ordered Cd₀.₁₂₅Hg₀.₂₅Zn₀.₆₂₅S (Pm); PET-OMat-S (machine-learned potential); G_Hill: 24.15 GPa; E_Hill: 63.91 GPa; highest Gamma-point phonon wavenumber of the calculated cell: 315.5 cm⁻¹; alloy formation enthalpy from the Pm parent compounds Hg₃Zn₅S₈ and Cd₃Zn₅S₈: -0.041 meV/atom; VRH Poisson's ratio: 0.324; longitudinal wave speed cL in a polycrystal: 4.275 km/s
D023 ZrAl3 (I4/mmm), (100) surface, 10.0 Å film; DFT (r2SCAN) (remark: doubtful: it includes the strain energy of another functional's geometry); E_surf: 1.81 J m⁻²
ordered Cd₀.₅Hg₀.₅Te (P3m1), (11-20) surface, film 6.9 angstroms in thickness; DFT (LDA); valence band maximum below the vacuum level: 5.51 eV
ordered Sn₀.₅Si₀.₅O₂ (Cmmm), (0 1 0) surface, film 9.7 angstroms in thickness; PW91; EA: 5.65 eV
C14 Laves phase Fe₂Nb; DFT (LDA) (remark: doubtful); magnetization M: 0.13 μB/atom
stannic selenide (I-42d), As_Se, 1/20 substitution; DFT (r2SCAN); total spin moment per cell: 1 μ_B; maximum site-projected spin moment: 0.437 μ_B
ordered Ge₀.₃Si₀.₇ (R3m), Si_Ge⁰ (site 3 of 3), periodic cell with 30 atoms; DFT (PBE); average outward displacement of the defect's nearest neighbors: -0.040 Å; largest atomic shift in the host crystal: 0.042 Å
lonsdaleite (C) (P63/mmc), (0001) surface, 14.6 Å film, hydrogen-capped; DFT (PBE); EA: 0.83 eV